Simulation summary

PBEsol gives ordered Mg0.25Cd0.25Zn0.5S in P3m1, no. 156 (+0.5% biaxial strain parallel to (0001)) a strain along the (0001) plane normal of -0.376 %.
AM05 gives pyrochlore lead pyrotantalate an atomic volume of 13.9 Å³ per atom.
LDA predicts that pyrite-type germania (same cell size and shape as RuO2) has a Voigt–Reuss–Hill shear modulus of 133.1 GPa, a Young's modulus E in the Hill approximation of 325.6 GPa, an elastic tensor component C11 of 368.0 GPa, an elastic tensor component C12 of 110.2 GPa and an elastic tensor component C44 of 135.9 GPa. As measured, unstrained GeO2 (amorphous, vitreous) has a Young's modulus of 43.3 GPa (298 K). As measured, unstrained GeO2 (tetragonal, P42/mnm) has a shear modulus of 150 GPa.
r2SCAN gives HgZn3Te4 in P3m1 (+1.5% biaxial strain in the (11-20) plane) a length of lattice vector a of 4.424 Å, a c-axis lattice parameter of 14.73 Å, a calculated density of 6.114 g/cm³, a mean distance to the closest neighbouring atom of 2.693 Å, a shortest Zn nearest-neighbour distance of 2.668 Å and a maximum distance from Zn to its first-shell neighbors of 2.703 Å.
PBEsol predicts that strontium subnitride (Sr2N) in R-3m, no. 166 (under uniaxial strain of +2.4% in the [0001] direction, other dimensions fixed) has a mean distance to the closest neighbouring atom of 2.580 Å, a shortest Sr nearest-neighbour distance of 2.580 Å and a maximum distance from Sr to its first-shell neighbors of 2.580 Å.
HSEsol gives CsScHf2O6 in Amm2 a calculated electronic band gap of 5.09 eV.
PBE gives CoGeTe2 in C2/m, no. 12 (remark: doubtful: it includes the strain energy of another functional's geometry) a ΔEf of 0.12 eV/atom.
SevenNet-0 (machine-learned potential) gives HfCo4Al8 in I4/mmm, no. 139 an atomic volume of 13.8 Å³ per atom.
PET-OMAD-S (machine-learned potential) gives SnHfSiO6 in P2 (+1.5% uniaxial strain along [010]) an atomic volume of 19.9 Å³ per atom.
HSE06 predicts that ThFeSe3 in Cmcm, no. 63 has a calculated electronic band gap of 1.38 eV.
PBE predicts that HfGe3Si2N8 in Pm has an atomic volume of 12.7 Å³ per atom.
MACE-MPA-0 (machine-learned potential) predicts that ordered In0.5Sc0.5N in P3m1, no. 156 (external pressure of 6 GPa) has an atomic volume of 14.5 Å³ per atom.
PET-OMat-S (machine-learned potential) predicts that Co3NiCu3Hg in P-6m2 has an elastic tensor component C44 of 42.01 GPa.
PBEsol predicts that TiSi in Cmmm (+3% biaxial strain in the (100) plane, other dimensions held) has a DOS within ~0.2 eV of EF of 0.592 states/eV per atom, an energy relative to the unstrained structure of 22.91 meV per atom and an average in-plane normal stress (+ tensile, − compressive) of 8.303 GPa.
MACE-MPA-0 (machine-learned potential) gives tetragonal LLTO (LiLaTi2O6) (remark: without LO-TO splitting) a highest Γ-point phonon frequency of 792 1/cm.
LDA gives AlB3As4 in P-43m, no. 215 (-4.5% biaxial strain parallel to (001)) an electron effective mass of 0.31 mₑ.
PET-MAD-S 1.6 (machine-learned potential) gives HfTaN2 in R3m a ΔEf of -1.26 eV/atom.
PBEsol predicts that Sn3C3Si2 in P3m1, no. 156 has a DOS within ~0.2 eV of EF of 0.285 states/eV per atom.
PBE+D3(BJ) predicts that Cs2LiGaI6 in P4/mmm, no. 123 (remark: doubtful: it includes the strain energy of another functional's geometry) has a ΔEf of -1.32 eV/atom.
PBE gives Al2CS in R3m, no. 160 (-3.6% biaxial strain parallel to (0001)) a length of lattice vector a of 3.332 Å, a c-axis lattice parameter of 18.50 Å, a calculated density of 2.744 g/cm³, a mean distance to the closest neighbouring atom of 2.015 Å, a shortest S nearest-neighbour distance of 2.287 Å and a maximum distance from S to its first-shell neighbors of 2.639 Å.
HSE06@PBE gives yttrium niobate (YNbO4) in P2_1, no. 4 a calculated Eg^dir of 4.959 eV. Experimentally, YNbO4 (C2/c) has an optical gap of 4.3 eV (luminescence excitation spectrum).
PBEsol predicts that Sc4O3S3 in P2/m has an atomic volume of 15.4 Å³ per atom.
MACE-MPA-0 (machine-learned potential) predicts that ScWPt2 in Amm2, no. 38 (remark: without LO-TO splitting) has a highest Γ-point phonon frequency of 200 1/cm.
PET-MAD-S 1.6 (machine-learned potential) predicts that PtPb3Se3Te in P4/mmm, no. 123 has a Voigt–Reuss–Hill shear modulus of 26.02 GPa, a Young's modulus E in the Hill approximation of 66.99 GPa, an elastic tensor component C11 of 121.6 GPa, an elastic tensor component C12 of 14.53 GPa, an elastic tensor component C13 of 13.62 GPa and an elastic tensor component C33 of 147.7 GPa.